Calculated properties

Task: estimate the DFT-HSE06 result for the (110) surface plane of AuHfPt₂ (space group P4/mmm) (film 12.2 angstroms in thickness) (remark: doubtful: it includes the strain energy of another functional's geometry).
Answer: surface energy 1.43 J/m²

Task: estimate the DFT-PBEsol result for the (100) surface of LuAu3 (space group Pmmn) (4.9 Å film).
Answer: surface energy 1.05 J/m²

Task: estimate the DFT-r2SCAN result for the (110) surface plane of Ga₄Ir₃Pt (space group P4/mmm) (film 8.2 angstroms in thickness).
Answer: surface energy 1.57 J/m²

Task: estimate the BLYP+D3(BJ) result for the (010) surface plane of AuBa₄Sr (space group P2₁/m) (film 4.2 angstroms in thickness) (remark: doubtful: it includes the strain energy of another functional's geometry).
Answer: surface energy 0.64 J/m²

Task: estimate the DFT-PBEsol result for the (11-20) surface of SrCa2Mg2Ga2 (space group R-3m) (9.7 Å film).
Answer: surface energy 0.77 J/m²

Task: estimate the DFT-PBEsol result for the (0001) surface plane of Au₃Ca₂Y₂ (space group R3̄m) (film 16.3 angstroms in thickness).
Answer: surface energy 0.93 J/m²

Q: What does DFT-PBEsol give for the (110) surface plane of CdO₃Zn₂ (space group I4/mmm) (film 9.0 angstroms in thickness)?
A: The surface energy is 0.52 J/m².

Q: What does MEAM (force field) give for the (112̄0) surface plane of CoFe₂Ni₃ (space group P3̄m1) (film 3.7 angstroms in thickness)?
A: The surface energy is 2.12 J/m².

Task: estimate the PET-MAD-S 1.6 (machine-learned potential) result for the (112̄0) surface plane of AsHf₂P (space group P6₃/mmc) (film 3.7 angstroms in thickness).
Answer: surface energy 1.58 J/m²

Task: estimate the DFT-PBEsol result for the (11-20) surface of PdAs2O6 (space group P-31m) (4.9 Å film).
Answer: surface energy 0.47 J/m²

Task: estimate the HSE03 result for the (112̄0) surface plane of AgPdZr (space group P6₃/mmc) (film 9.4 angstroms in thickness) (remark: doubtful: it includes the strain energy of another functional's geometry).
Answer: surface energy 1.42 J/m²

Task: estimate the PET-OMat-S (machine-learned potential) result for the (100) surface plane of anti-ThCr2Si2-type BiGd₂O₂ (film 5.8 angstroms in thickness).
Answer: surface energy 0.74 J/m²

Q: What does r²SCAN+SOC give for the (110) surface plane of ScZn₂Zr (space group Fm3̄m) (film 4.7 angstroms in thickness)?
A: The surface energy is 1.46 J/m².

Q: What does PET-OMat-S (machine-learned potential) give for the (110) surface of Ti6C5 (space group C2/m) (8.7 Å film)?
A: The surface energy is 2.51 J/m².

Task: estimate the PET-MAD-S 1.6 (machine-learned potential) result for the (101) surface plane of Rh₅ScTi₄ (space group P4/mmm) (film 11.7 angstroms in thickness).
Answer: surface energy 2.30 J/m²

Task: estimate the r²SCAN+D3(BJ) result for the (100) surface plane of Ir₃Zn (space group I4/mmm) (film 7.6 angstroms in thickness).
Answer: surface energy 3.16 J/m²

Task: estimate the DFT-PBEsol result for the (010) surface of Al2AsSb (space group Pmc21) (7.2 Å film).
Answer: surface energy 0.57 J/m²

Task: estimate the r²SCAN+rVV10 result for the (11-20) surface of Ni2SnSb (space group P-6m2) (3.9 Å film).
Answer: surface energy 1.24 J/m²

Task: estimate the MACE-MPA-0 (machine-learned potential) result for the (001) surface plane of CaP₂Pd₄ (space group P4₂/mnm) (film 9.2 angstroms in thickness).
Answer: surface energy 1.06 J/m²

Task: estimate the DFT-r2SCAN result for the (110) surface plane of Heusler Au₂HoIn (film 4.9 angstroms in thickness) (remark: doubtful: the cells may be in different spin or electronic states, so their differences needn't come from the stated change).
Answer: surface energy 0.88 J/m²

Task: estimate the DFT-HSE06 result for the (100) surface of ZrMnPt2 (space group I4/mmm) (8.0 Å film) (remark: doubtful: it includes the strain energy of another functional's geometry).
Answer: surface energy 1.71 J/m²

Q: What does WC give for the (112̄0) surface plane of Ba₂H₃I (space group P3̄m1) (film 6.7 angstroms in thickness) (remark: doubtful: it includes the strain energy of another functional's geometry)?
A: The surface energy is 0.41 J/m².

Q: What does r²SCAN+rVV10 give for the (100) surface of FeIr2Rh (space group I4/mmm) (3.8 Å film)?
A: The surface energy is 3.22 J/m².

Q: What does TM give for the (110) surface plane of BaInPd (space group C2/m) (film 8.8 angstroms in thickness) (remark: doubtful: it includes the strain energy of another functional's geometry)?
A: The surface energy is 0.96 J/m².

Q: What does DFT-PBEsol give for the (101) surface plane of Ag₄Au (space group I4/mmm) (film 8.5 angstroms in thickness)?
A: The surface energy is 1.20 J/m².

Q: What does optPBE-vdW give for the (001) surface plane of Br₂Cl₂MgRb₂ (space group I4/mmm) (film 8.4 angstroms in thickness)?
A: The surface energy is 0.17 J/m².

Q: What does DFT-PBEsol give for the (110) surface plane of Pd₃Te₂ (space group Cmcm) (film 14.8 angstroms in thickness)?
A: The surface energy is 0.85 J/m².

Task: estimate the DFT-PBEsol result for the (101̄0) surface plane of Ga₃RuZr₂ (space group P6₃/mmc) (film 4.5 angstroms in thickness).
Answer: surface energy 1.71 J/m²

Task: estimate the DFT-PBEsol result for the (110) surface plane of NbPt₂ (space group I4/mmm) (film 4.8 angstroms in thickness).
Answer: surface energy 1.91 J/m²

Q: What does DFT-r2SCAN give for the (112̄0) surface plane of 6R-calcium disilicide (film 5.8 angstroms in thickness)?
A: The surface energy is 0.87 J/m².

Q: What does r²SCAN+SOC give for the (001) surface plane of Pd₄Si₂Sr (space group P4₂/mnm) (film 9.4 angstroms in thickness) (remark: doubtful: it includes the strain energy of another functional's geometry)?
A: The surface energy is 1.42 J/m².

Task: estimate the HISS result for the (101) surface plane of B₂Nb₃ (space group P4/mbm) (film 4.3 angstroms in thickness) (remark: doubtful: it includes the strain energy of another functional's geometry).
Answer: surface energy 3.78 J/m²